Relaxed structures from a DFT study of these cases:
- an S vacancy with added 2 F near the interface of amorphous HfO2 on monolayer WS2
- an S vacancy near the interface of amorphous HfO2 on monolayer WS2

They can include metastable forms and reference structures, such as a clean host or a free molecule. Learned potentials proposed many of the starting structures, and made any amorphous part.

A periodic cell (F2H8Hf46O96S31W16, charge -2), relaxed in r2SCAN+rVV10:
199
Lattice="12.6808 0 0 0 10.9819 0 0 0 19.6542" pbc="T T T"
S 4.167 1.415 1.407
S 7.415 1.409 1.375
S 2.554 4.144 1.435
S 5.723 4.128 1.432
S 0.979 6.911 1.419
S 4.155 6.882 1.417
S 5.778 9.57 1.374
S 2.573 9.701 1.421
S 12.083 9.684 1.449
S 1.007 1.386 1.489
S 10.537 1.426 1.52
S 8.941 4.139 1.495
S 12.084 4.142 1.474
S 7.357 6.871 1.453
S 10.505 6.89 1.464
S 8.937 9.667 1.487
W 5.792 0.441 2.815
W 2.632 0.538 3.025
W 8.92 0.515 3.033
W 0.997 3.238 3.038
W 4.119 3.231 2.99
W 7.313 3.205 2.993
W 2.571 5.992 2.98
W 5.738 5.961 2.993
W 8.918 5.976 3.037
W 12.101 5.989 3.018
W 1.002 8.743 2.975
W 4.177 8.735 2.951
W 7.318 8.708 2.991
W 10.526 8.725 3.014
W 12.102 0.492 3.068
W 10.518 3.248 3.075
F 3.773 1.753 4.39
S 7.198 1.373 4.533
S 4.163 6.917 4.532
S 2.603 9.638 4.523
S 8.899 9.621 4.543
S 5.707 9.717 4.51
S 1.039 1.402 4.604
S 10.488 1.406 4.646
S 5.714 4.117 4.556
S 8.875 4.141 4.597
S 2.585 4.194 4.567
S 12.115 4.181 4.612
S 1.021 6.922 4.553
S 7.301 6.897 4.568
S 10.51 6.898 4.585
S 12.12 9.613 4.569
F 3.487 0.327 6.232
H 8.979 10.101 6.688
H 11.346 7.527 6.922
H 9.029 3.415 7.176
O 11.987 10.689 7.252
O 12.116 2.569 7.351
O 12.201 7.57 7.367
O 9.238 10.724 7.378
Hf 10.774 1.191 7.518
O 2.744 2.515 7.456
H 6.326 5.435 7.462
O 6.814 6.27 7.579
O 1.558 4.843 7.665
O 3.703 6.498 7.745
O 8.975 2.813 7.939
O 5.425 3.862 7.87
O 4.435 9.7 7.948
O 2.004 9.735 7.971
Hf 3.225 0.592 8.117
O 5.296 1.083 8.297
Hf 3.608 4.548 8.303
Hf 1.046 2.93 8.433
O 11.052 4.988 8.358
Hf 0.097 9.339 8.403
O 7.653 8.934 8.53
Hf 0.125 5.885 8.592
Hf 6.698 2.58 8.69
Hf 3.334 8.167 8.66
Hf 6.074 10.184 8.893
O 1.341 7.536 9.112
O 1.153 1.091 9.197
O 7.611 0.664 9.292
Hf 7.281 6.98 9.304
O 10.543 0.723 9.432
Hf 9.193 10.031 9.427
O 9.212 6.436 9.475
O 10.796 8.833 9.461
O 7.563 4.437 9.608
O 5.412 8.011 9.646
Hf 9.687 4.396 9.652
O 2.974 3.204 9.786
O 0.597 4.308 9.929
O 3.844 5.485 10.236
O 3.266 0.142 10.277
O 0.515 9.75 10.374
O 12.269 6.566 10.524
O 6.056 2.533 10.564
O 11.21 3.188 10.614
O 3.142 8.267 10.786
O 5.904 10.547 10.828
O 8.53 8.531 10.902
O 8.661 2.652 11.025
Hf 10.302 7.354 10.985
Hf 1.334 0.554 11.122
O 6.611 6.203 11.191
Hf 0.954 7.993 11.201
Hf 10.426 1.547 11.326
Hf 4.718 6.946 11.318
O 8.992 10.914 11.346
Hf 7.22 1.051 11.445
O 10.335 5.333 11.425
Hf 3.095 4.016 11.57
Hf 6.959 4.146 11.606
Hf 12.282 4.684 11.684
Hf 4.112 10.179 11.833
O 1.602 5.386 12.037
O 12.162 0.767 12.198
O 1.892 2.288 12.158
O 11.728 8.296 12.179
O 5.035 4.205 12.402
O 5.301 8.596 12.526
O 2.144 10.24 12.483
Hf 8.364 9.293 12.799
O 9.387 7.389 13.04
O 4.617 0.613 13.064
O 6.986 2.409 13.074
O 8.31 4.665 13.086
O 1.621 7.874 13.056
O 3.862 6.509 13.18
O 7.235 10.866 13.208
O 9.917 1.701 13.313
O 12.393 3.576 13.42
O 10.055 9.836 13.563
O 12.283 6.155 13.689
O 2.898 4.011 13.775
Hf 1.895 6.073 14.032
Hf 11.298 0.369 14.136
Hf 11.164 7.946 14.102
Hf 1.429 2.586 14.171
Hf 8.643 2.999 14.325
O 6.134 5.963 14.264
Hf 8.165 6.282 14.432
Hf 5.122 7.747 14.358
O 7.294 8.315 14.425
Hf 1.709 9.456 14.391
Hf 5.984 0.89 14.452
Hf 4.757 4.476 14.52
O 12.359 9.597 14.585
O 1.835 0.539 14.698
O 3.644 9.079 14.872
O 4.897 2.498 15.184
Hf 11.67 4.776 15.208
O 10.101 6.159 15.181
O 12.554 1.748 15.378
O 1.045 4.572 15.369
O 1.444 7.54 15.405
O 10.294 3.26 15.5
O 3.543 5.853 15.53
O 7.62 1.785 15.58
O 7.917 4.521 15.55
O 5.803 10.291 15.657
O 10.303 0.532 15.819
O 10.041 8.697 15.897
O 2.37 2.592 16.15
O 5.35 7.808 16.394
O 12.091 6.536 16.463
O 7.963 6.934 16.511
O 5.394 4.505 16.642
Hf 7.179 8.895 16.599
Hf 1.384 0.718 16.745
O 1.741 9.672 16.671
Hf 3.996 9.51 16.867
Hf 11.326 2.087 17.062
Hf 4.331 2.45 17.142
Hf 10.276 7.107 17.149
O 11.932 4.082 17.195
O 8.185 10.523 17.161
O 3.443 0.527 17.325
Hf 1.336 3.986 17.331
Hf 0.932 7.734 17.282
O 12.173 0.126 17.445
Hf 7.305 5.073 17.362
Hf 10.364 10.182 17.361
Hf 7.835 1.547 17.549
Hf 3.907 6 17.502
O 3.165 7.924 17.83
O 1.738 5.928 17.887
O 5.889 1.54 17.956
O 0.651 2.214 18.038
O 11.714 8.468 17.954
O 3.359 4.002 18.083
O 5.758 9.49 18.124
O 9.841 1.274 18.198
O 7.907 3.431 18.17
O 9.276 5.639 18.245
O 9.074 8.516 18.274
O 5.778 6.101 18.53
H 5.93 10.375 18.484
H 9.648 4.869 18.69
H 5.961 6.821 19.145
H 8.964 8.445 19.229

A periodic cell (F2H8Hf46O96S31W16, charge -2), relaxed in r2SCAN+rVV10:
199
Lattice="12.6808 0 0 0 10.9819 0 0 0 19.6542" pbc="T T T"
S 11.519 1.263 1.39
S 0.494 3.992 1.428
S 11.527 6.717 1.416
S 0.491 9.453 1.417
S 2.121 1.227 1.543
S 9.89 3.998 1.45
S 2.102 6.74 1.51
S 9.907 9.469 1.467
S 8.21 1.216 1.65
S 3.679 4.001 1.595
S 6.721 4.032 1.613
S 8.274 6.773 1.562
S 5.187 1.217 1.721
S 5.205 6.84 1.714
S 3.673 9.568 1.679
S 6.748 9.661 1.795
W 0.398 0.321 2.966
W 10.009 0.318 3.002
W 11.536 3.102 2.965
W 0.45 5.821 2.995
W 9.935 5.834 3.018
W 11.548 8.562 2.969
W 2.022 3.084 3.075
W 8.372 3.119 3.106
W 2.011 8.557 3.082
W 8.401 8.563 3.149
W 5.226 3.051 3.167
W 3.607 5.83 3.164
W 6.778 5.843 3.205
W 3.595 0.408 3.315
W 5.187 8.616 3.291
W 6.684 0.538 3.44
S 11.539 1.283 4.524
S 11.542 6.738 4.526
S 1.792 1.265 4.61
S 0.403 4.011 4.566
S 10.008 4.027 4.588
S 1.956 6.724 4.649
S 0.4 9.488 4.56
S 10.039 9.483 4.585
S 8.636 1.311 4.678
S 3.588 3.939 4.712
S 8.431 6.727 4.705
S 6.807 3.953 4.752
S 5.17 6.724 4.781
S 3.497 9.443 4.755
S 6.848 9.491 4.809
F 4.145 1 5.166
F 6.341 1.092 5.421
H 8.309 10.276 6.724
H 11.076 7.547 6.941
H 8.693 3.445 7.115
O 2.239 2.176 7.298
O 8.962 10.652 7.323
O 11.687 10.712 7.257
Hf 10.427 1.2 7.408
O 11.747 2.608 7.392
H 6.084 5.506 7.378
O 11.916 7.595 7.412
O 6.527 6.353 7.549
O 1.329 4.82 7.634
O 3.424 6.65 7.642
O 5.1 3.943 7.796
O 8.65 2.876 7.903
O 4.08 9.837 7.855
O 1.692 9.832 7.979
Hf 3.341 4.744 8.248
Hf 2.877 0.599 8.3
O 4.915 1.155 8.309
Hf 0.741 2.91 8.37
O 10.804 5.034 8.368
Hf 12.444 9.37 8.419
O 7.318 9 8.506
Hf 6.356 2.636 8.602
Hf 12.558 5.897 8.582
Hf 3.041 8.254 8.648
Hf 5.749 10.262 8.843
O 1.082 7.566 9.092
O 7.274 0.711 9.216
O 10.191 0.786 9.347
O 0.793 1.162 9.312
Hf 6.975 7.061 9.274
O 8.899 6.476 9.435
Hf 8.874 10.075 9.381
O 10.493 8.894 9.453
O 2.758 3.248 9.614
Hf 9.375 4.435 9.606
O 7.243 4.479 9.566
O 5.063 8.102 9.593
O 0.394 4.324 9.946
O 3.45 5.617 10.147
O 2.938 0.234 10.313
O 0.229 9.754 10.386
O 5.749 2.587 10.499
O 11.957 6.596 10.469
O 10.914 3.234 10.577
O 2.837 8.344 10.792
O 5.572 10.615 10.782
O 8.212 8.57 10.867
O 8.353 2.701 10.982
Hf 9.985 7.396 10.958
O 6.275 6.271 11.123
Hf 0.956 0.579 11.201
Hf 0.657 7.982 11.2
Hf 10.096 1.593 11.267
Hf 4.388 6.994 11.317
O 8.659 10.966 11.295
Hf 6.895 1.117 11.401
Hf 2.686 4.073 11.435
O 10.023 5.373 11.391
Hf 6.612 4.206 11.546
Hf 11.964 4.725 11.649
Hf 3.812 10.219 11.839
O 1.274 5.526 11.989
O 1.558 2.364 12.11
O 11.814 0.805 12.186
O 11.414 8.311 12.153
O 4.644 4.324 12.264
O 5.019 8.646 12.498
O 1.861 10.299 12.509
Hf 8.031 9.341 12.77
O 6.638 2.484 13.02
O 7.969 4.731 13.03
O 9.062 7.44 13.008
O 4.309 0.643 13.067
O 1.293 7.951 13.063
O 3.535 6.61 13.171
O 6.917 10.932 13.174
O 9.588 1.756 13.264
O 12.088 3.645 13.388
O 9.723 9.887 13.531
O 2.553 4.098 13.691
O 11.969 6.217 13.687
Hf 1.565 6.139 14.019
Hf 10.946 0.43 14.138
Hf 10.836 8.004 14.085
Hf 1.11 2.661 14.159
O 5.804 6.018 14.199
Hf 8.32 3.069 14.27
Hf 4.416 4.539 14.445
Hf 7.839 6.336 14.403
Hf 4.819 7.818 14.355
O 6.977 8.367 14.413
Hf 1.395 9.517 14.406
Hf 5.676 0.93 14.452
O 12.033 9.659 14.555
O 1.509 0.608 14.682
O 3.342 9.147 14.876
O 4.566 2.558 15.11
Hf 11.345 4.838 15.2
O 9.778 6.225 15.156
O 12.224 1.818 15.351
O 0.723 4.627 15.354
O 1.13 7.6 15.408
O 7.313 1.835 15.522
O 9.969 3.321 15.456
O 7.591 4.576 15.504
O 3.216 5.889 15.495
O 5.499 10.343 15.689
O 9.963 0.596 15.816
O 9.71 8.762 15.892
O 2.047 2.664 16.122
O 5.035 7.845 16.389
O 11.764 6.599 16.454
O 7.64 6.969 16.492
O 5.074 4.553 16.569
Hf 6.87 8.925 16.648
Hf 1.077 0.784 16.73
O 1.436 9.736 16.668
Hf 3.698 9.575 16.885
Hf 11.006 2.138 17.052
Hf 4.024 2.543 17.087
Hf 9.948 7.17 17.134
O 7.872 10.572 17.147
O 11.605 4.135 17.179
O 3.143 0.599 17.294
Hf 1.009 4.046 17.33
Hf 6.999 5.103 17.339
Hf 0.608 7.797 17.281
O 11.861 0.175 17.398
Hf 10.047 10.238 17.384
Hf 7.536 1.593 17.494
Hf 3.591 6.054 17.468
O 2.85 7.976 17.817
O 5.596 1.671 17.888
O 1.406 5.993 17.862
O 11.373 8.534 17.947
O 0.334 2.261 18.02
O 7.681 3.472 18.1
O 3.031 4.071 18.053
O 9.543 1.299 18.202
O 8.962 5.7 18.231
O 5.45 9.452 18.192
O 8.705 8.567 18.276
O 5.448 6.049 18.521
H 9.342 4.949 18.705
H 5.648 10.218 18.747
H 8.594 8.4 19.221
H 5.554 6.574 19.334

A periodic cell (F2H8Hf46O96S31W16, charge -1, net moment 1 μB), relaxed in r2SCAN+rVV10:
199
Lattice="12.6808 0 0 0 10.9819 0 0 0 19.6542" pbc="T T T"
S 2.376 9.629 1.342
S 0.735 1.454 1.418
S 0.798 6.891 1.422
S 3.996 6.938 1.446
S 11.858 9.712 1.446
S 3.976 1.453 1.467
S 7.167 1.454 1.52
S 2.411 4.173 1.456
S 5.584 4.206 1.468
S 8.752 4.202 1.546
S 11.897 4.171 1.505
S 10.312 6.931 1.504
S 7.176 6.978 1.511
S 8.711 9.739 1.537
S 5.58 9.755 1.502
S 10.303 1.473 1.565
W 2.319 0.472 2.871
W 0.8 8.743 2.946
W 0.84 3.253 3.042
W 4.01 3.294 3.009
W 2.405 6.011 3
W 5.572 6.044 3.034
W 11.921 6.018 3.042
W 3.961 8.796 2.99
W 10.321 8.772 3.043
W 11.916 0.534 3.062
W 5.556 0.588 3.059
W 8.73 0.56 3.122
W 7.146 3.294 3.077
W 10.334 3.295 3.118
W 8.734 6.044 3.087
W 7.118 8.802 3.073
F 4.27 1.691 4.326
S 2.357 9.694 4.496
S 0.919 1.407 4.575
S 2.436 4.176 4.585
S 5.544 4.227 4.604
S 11.965 4.207 4.63
S 0.847 6.948 4.559
S 10.344 6.948 4.622
S 3.965 6.97 4.563
S 7.123 6.97 4.625
S 11.942 9.647 4.56
S 5.492 9.736 4.612
S 8.725 9.664 4.614
S 10.358 1.448 4.68
S 7.117 1.474 4.663
S 8.724 4.219 4.664
F 3.453 0.325 6.167
H 9.012 10.078 6.736
H 11.316 7.51 7.045
H 9.106 3.405 7.203
O 12.05 10.674 7.249
O 12.181 2.552 7.34
O 2.811 2.5 7.442
O 12.219 7.552 7.384
O 9.31 10.712 7.396
H 6.399 5.406 7.499
Hf 10.842 1.176 7.553
O 6.889 6.245 7.585
O 1.622 4.832 7.664
O 3.77 6.486 7.74
O 9.043 2.783 7.947
O 5.491 3.846 7.866
O 4.495 9.688 7.914
O 2.062 9.711 7.957
Hf 3.28 0.563 8.089
O 5.353 1.062 8.273
Hf 3.673 4.537 8.31
Hf 1.115 2.914 8.429
O 11.103 4.97 8.358
Hf 0.152 9.32 8.406
O 7.712 8.927 8.528
Hf 0.181 5.864 8.599
Hf 6.758 2.561 8.699
Hf 3.394 8.155 8.655
Hf 6.126 10.169 8.897
O 1.4 7.52 9.102
O 1.218 1.071 9.184
O 7.666 0.648 9.299
Hf 7.347 6.974 9.312
Hf 9.251 10.014 9.447
O 10.617 0.697 9.457
O 9.271 6.42 9.485
O 10.852 8.816 9.469
O 7.627 4.409 9.612
O 5.469 8.009 9.641
Hf 9.749 4.38 9.665
O 3.021 3.193 9.779
O 0.646 4.288 9.922
O 3.913 5.463 10.235
O 3.326 0.115 10.258
O 0.573 9.733 10.371
O 12.331 6.549 10.529
O 6.111 2.515 10.569
O 11.268 3.168 10.623
O 3.2 8.248 10.781
O 5.963 10.533 10.83
O 8.587 8.513 10.909
O 8.719 2.633 11.043
Hf 10.364 7.336 10.996
Hf 1.394 0.537 11.116
O 6.668 6.188 11.185
Hf 1.015 7.977 11.201
Hf 10.49 1.53 11.348
Hf 4.776 6.933 11.316
O 10.399 5.315 11.433
O 9.052 10.898 11.361
Hf 7.277 1.035 11.456
Hf 3.161 3.991 11.571
Hf 7.02 4.129 11.611
Hf 12.346 4.663 11.689
Hf 4.171 10.163 11.827
O 1.669 5.359 12.034
O 12.227 0.747 12.211
O 1.957 2.267 12.155
O 11.792 8.279 12.188
O 5.1 4.188 12.406
O 5.356 8.579 12.527
O 2.205 10.224 12.479
Hf 8.429 9.275 12.809
O 9.45 7.371 13.05
O 4.677 0.593 13.067
O 7.044 2.391 13.084
O 8.368 4.653 13.097
O 1.688 7.854 13.053
O 3.927 6.486 13.181
O 7.291 10.843 13.216
O 9.981 1.679 13.333
O 12.456 3.553 13.423
O 10.118 9.815 13.582
O 12.348 6.132 13.686
O 2.965 3.987 13.774
Hf 1.961 6.05 14.03
Hf 11.233 7.925 14.111
Hf 11.364 0.346 14.153
Hf 1.496 2.562 14.171
Hf 8.709 2.986 14.328
O 6.199 5.941 14.279
Hf 8.229 6.266 14.446
Hf 5.181 7.723 14.357
O 7.354 8.297 14.433
Hf 1.782 9.436 14.39
Hf 6.041 0.871 14.454
Hf 4.823 4.45 14.522
O 12.43 9.573 14.598
O 1.906 0.519 14.703
O 3.72 9.072 14.878
O 4.97 2.48 15.194
Hf 11.736 4.756 15.208
O 10.165 6.141 15.191
O 12.623 1.726 15.388
O 1.111 4.549 15.367
O 1.529 7.52 15.401
O 10.358 3.241 15.511
O 3.608 5.82 15.534
O 7.691 1.756 15.573
O 7.986 4.506 15.57
O 5.873 10.291 15.698
O 10.372 0.508 15.842
O 10.109 8.682 15.925
O 2.447 2.572 16.154
O 12.166 6.523 16.448
O 5.414 7.79 16.393
O 8.031 6.929 16.542
Hf 7.24 8.881 16.597
Hf 1.46 0.698 16.75
O 5.461 4.482 16.667
O 1.822 9.652 16.675
Hf 4.067 9.49 16.877
Hf 11.398 2.068 17.069
Hf 4.405 2.431 17.153
O 12.002 4.066 17.202
Hf 10.359 7.087 17.157
O 8.257 10.484 17.216
O 3.514 0.508 17.35
Hf 1.407 3.967 17.328
Hf 1.014 7.713 17.278
Hf 7.37 5.053 17.377
Hf 10.449 10.157 17.389
O 12.252 0.109 17.466
Hf 7.91 1.523 17.53
Hf 3.973 5.971 17.503
O 3.24 7.901 17.84
O 1.809 5.904 17.899
O 5.969 1.526 17.967
O 0.729 2.199 18.045
O 11.82 8.44 17.963
O 3.427 3.974 18.109
O 9.911 1.265 18.215
O 7.965 3.406 18.189
O 5.839 9.407 18.172
O 9.354 5.616 18.262
O 9.225 8.499 18.351
H 9.741 4.819 18.64
O 5.834 6.11 18.557
H 6.033 10.274 18.559
H 6.01 6.949 19.001
H 9.182 8.317 19.295

A periodic cell (F2H8Hf46O96S31W16, charge -1, net moment 1 μB), relaxed in r2SCAN+rVV10:
199
Lattice="12.6808 0 0 0 10.9819 0 0 0 19.6542" pbc="T T T"
S 11.149 1.404 1.436
S 0.078 4.147 1.44
S 11.161 6.859 1.423
S 0.107 9.614 1.429
S 1.64 1.394 1.47
S 9.537 4.11 1.478
S 1.688 6.902 1.492
S 7.94 6.865 1.506
S 9.566 9.633 1.458
S 7.903 1.371 1.583
S 3.259 4.143 1.572
S 6.375 4.161 1.555
S 4.822 6.95 1.628
S 3.279 9.672 1.554
S 6.397 9.704 1.654
S 4.873 1.38 1.778
W 0.036 0.466 2.999
W 9.603 0.482 3.018
W 11.166 3.24 3.014
W 0.071 5.974 3.013
W 9.575 5.959 3.013
W 11.185 8.701 2.974
W 3.098 0.501 3.119
W 1.593 3.216 3.056
W 7.982 3.241 3.103
W 3.216 5.995 3.114
W 6.416 5.957 3.142
W 1.671 8.727 3.06
W 8.02 8.674 3.075
W 4.862 3.306 3.169
W 4.826 8.752 3.196
W 6.495 0.452 3.357
F 4.078 1.745 4.407
S 11.158 6.885 4.539
S 1.486 1.395 4.618
S 11.159 1.398 4.567
S 0.036 4.167 4.597
S 9.614 4.159 4.606
S 1.609 6.906 4.633
S 8.051 6.855 4.644
S 0.05 9.616 4.562
S 9.643 9.604 4.554
S 8.205 1.434 4.676
S 6.445 4.126 4.745
S 3.182 4.184 4.668
S 4.81 6.876 4.706
S 6.519 9.482 4.737
S 3.198 9.675 4.704
F 5.832 0.871 5.233
H 8.883 10.068 6.694
H 11.212 7.45 6.938
H 8.9 3.406 7.165
O 2.378 2.053 7.269
O 11.797 10.652 7.278
O 11.932 2.577 7.382
H 6.2 5.451 7.396
O 12.055 7.519 7.402
O 9.046 10.742 7.362
Hf 10.607 1.181 7.532
O 1.474 4.763 7.636
O 6.617 6.315 7.552
O 3.537 6.621 7.634
O 5.219 3.885 7.802
O 8.828 2.82 7.938
O 4.203 9.786 7.856
O 1.807 9.771 7.998
Hf 2.996 0.524 8.34
O 5.046 1.098 8.314
Hf 3.48 4.726 8.262
Hf 0.924 2.852 8.372
O 10.916 4.983 8.381
Hf 12.556 9.294 8.434
O 7.457 8.96 8.507
Hf 0.002 5.825 8.595
Hf 6.472 2.591 8.653
Hf 3.158 8.207 8.665
Hf 5.876 10.21 8.858
O 1.201 7.504 9.102
O 7.395 0.675 9.256
O 0.923 1.109 9.327
Hf 7.09 7.026 9.277
O 10.35 0.726 9.436
O 9.007 6.427 9.447
O 10.599 8.843 9.441
Hf 8.991 10.047 9.421
O 2.881 3.2 9.599
O 7.359 4.415 9.575
Hf 9.493 4.393 9.631
O 5.187 8.064 9.601
O 0.513 4.262 9.953
O 3.574 5.572 10.154
O 3.055 0.184 10.347
O 0.341 9.696 10.394
O 5.847 2.541 10.531
O 12.072 6.544 10.472
O 11.021 3.19 10.602
O 2.957 8.29 10.806
O 5.687 10.564 10.796
O 8.332 8.534 10.877
O 8.456 2.657 11.023
Hf 10.1 7.349 10.968
O 6.397 6.224 11.123
Hf 1.062 0.522 11.22
Hf 0.775 7.924 11.211
Hf 10.205 1.564 11.331
Hf 4.51 6.947 11.334
O 8.77 10.927 11.329
Hf 6.997 1.069 11.437
Hf 2.801 4.016 11.439
O 10.139 5.333 11.409
Hf 6.729 4.163 11.568
Hf 12.082 4.678 11.663
Hf 3.929 10.17 11.868
O 1.396 5.473 11.991
O 1.675 2.313 12.113
O 11.932 0.759 12.225
O 11.527 8.26 12.161
O 4.757 4.287 12.273
O 5.142 8.594 12.51
O 1.973 10.246 12.524
Hf 8.147 9.295 12.788
O 9.171 7.393 13.018
O 4.43 0.607 13.078
O 6.742 2.442 13.05
O 8.084 4.683 13.05
O 1.401 7.898 13.074
O 3.647 6.566 13.18
O 7.032 10.885 13.202
O 9.699 1.702 13.314
O 12.198 3.589 13.396
O 9.842 9.834 13.548
O 2.67 4.041 13.695
O 12.083 6.16 13.683
Hf 1.682 6.085 14.025
Hf 10.95 7.947 14.094
Hf 11.067 0.369 14.169
Hf 1.222 2.607 14.167
O 5.916 5.965 14.21
Hf 8.427 3.023 14.299
Hf 7.95 6.29 14.416
Hf 4.93 7.766 14.367
O 7.088 8.322 14.427
Hf 1.507 9.462 14.418
Hf 5.789 0.888 14.474
Hf 4.531 4.482 14.456
O 12.145 9.594 14.584
O 1.61 0.555 14.695
O 3.458 9.105 14.879
O 4.677 2.511 15.137
Hf 11.457 4.787 15.202
O 9.89 6.174 15.162
O 12.334 1.772 15.372
O 0.835 4.574 15.355
O 1.265 7.544 15.417
O 10.078 3.277 15.481
O 7.703 4.531 15.526
O 3.331 5.831 15.502
O 7.418 1.794 15.554
O 5.609 10.3 15.705
O 10.072 0.547 15.84
O 9.808 8.718 15.907
O 2.158 2.609 16.132
O 11.877 6.568 16.436
O 5.146 7.8 16.398
O 7.748 6.923 16.498
O 5.186 4.507 16.602
Hf 6.985 8.885 16.644
Hf 1.181 0.734 16.745
O 1.544 9.685 16.68
Hf 3.805 9.523 16.891
Hf 11.113 2.098 17.068
Hf 4.132 2.485 17.108
Hf 10.058 7.12 17.137
O 11.717 4.1 17.187
O 7.974 10.532 17.184
O 3.246 0.548 17.317
Hf 1.12 3.998 17.328
Hf 0.72 7.746 17.282
O 11.966 0.132 17.427
Hf 7.104 5.066 17.354
Hf 10.149 10.191 17.397
Hf 7.64 1.557 17.526
Hf 3.702 6.001 17.473
O 2.964 7.923 17.831
O 5.698 1.607 17.931
O 1.517 5.941 17.871
O 0.439 2.222 18.036
O 11.481 8.479 17.962
O 7.764 3.438 18.145
O 3.141 4.016 18.064
O 9.644 1.271 18.223
O 5.555 9.417 18.195
O 9.065 5.667 18.253
O 8.81 8.509 18.274
O 5.564 6.047 18.533
H 9.438 4.9 18.704
H 5.754 10.24 18.663
H 5.692 6.728 19.208
H 8.677 8.325 19.21
